| crystal | space group | case | functional | strain perpendicular to the (0001) plane [%] |
|---|---|---|---|---|
| trigonal ordered Zr$_{0.5}$Ti$_{0.5}$S$_{2}$ | P$\bar{3}$m1 | +2.4% biaxial strain in the (0001) plane | PBE+D3(BJ) | -0.949 |